DFT results

## unfunctionalized (101̄0) face of ZnO in the wurtzite structure, surface Zn atom (bonded to 3 O, and to Si of the adsorbate; 0.3 Å above the adsorbate-free surface's top heavy atom) beside the adsorbed product of the step Si2Cl6 → SiCl3* + SiCl3* (SiCl3 = trichlorosilyl), coverage 0.75 per nm²
PBEsol ΔSCF on r²SCAN+rVV10 geometries results
remark: its lab check passed, but had no case like this; its calibration, in a metal, may not carry over; the product may have lower forms
Zn 2p3/2 BE (vs. E_vac of the adsorbate-free surface, one-point calibration to experiment): 1026.80 eV